Simulation summary

Al2NiHf6 in No. 40 was studied in r2SCAN, where its calculated density equals 11.21 g cm⁻³, its energy above the lowest-energy combination of other phases equals -26 meV/atom, its cohesive energy of the solid equals 5.92 eV atom⁻¹ and its N(E_F) equals 0.72 per eV per atom.